Calculated properties

The (110) surface of Ni2AgSi in P4/mmm (3.9 Å film) was studied in HSE06, where its E<sub>vac</sub> − E<sub>F</sub> equals 4.5 eV. Within r2SCAN+SOC, the Au<sub>3</sub>Sb<sub>2</sub>(010) surface in Pbam (thickness t = 16.8 Å) is found to have an E<sub>vac</sub> − E<sub>F</sub> of 4.7 eV. The (11-20) surface of ZrAgAl in P-6m2 (11.2 Å film) was studied in PBEsol, where its E<sub>vac</sub> − E<sub>F</sub> equals 4.3 eV. Within HSEsol, the (110) surface of LiScPdGe in F-43m (4.4 Å film) is found to have an E<sub>vac</sub> − E<sub>F</sub> of 3.2 eV. the TiRu<sub>2</sub>Pt<sub>2</sub>Al<sub>3</sub>(110) surface in P4mm (thickness t = 10.9 Å) was studied in PBEsol, where its E<sub>vac</sub> − E<sub>F</sub> equals 4.7 eV. the ZrTaAlC(10-10) surface in P6<sub>3</sub>mc (thickness t = 8.2 Å) was studied in HSE06, where its E<sub>vac</sub> − E<sub>F</sub> equals 4.0 eV. the Y<sub>3</sub>C<sub>2</sub>(11-20) surface in R-3m (thickness t = 9.0 Å) was studied in r2SCAN+SOC, where its E<sub>vac</sub> − E<sub>F</sub> equals 2.6 eV. Within HSE06, the half-Heusler YbPdBi(110) surface (thickness t = 11.7 Å) is found to have an E<sub>vac</sub> − E<sub>F</sub> of 3.8 eV.